Calculated properties

| Compound | Symmetry | Method | Result |
|---|---|---|---|
| RhMgF₆ | C2/m | r2SCAN+rVV10 | minimum Rh–F interatomic distance 1.89 Å; minimum Mg–F interatomic distance 1.97 Å |
| TiBa₂Ge₂O₈ | P4bm | r²SCAN | minimum Ti–O interatomic distance 1.69 Å; minimum Ge–O interatomic distance 1.71 Å; minimum Ba–O interatomic distance 2.72 Å |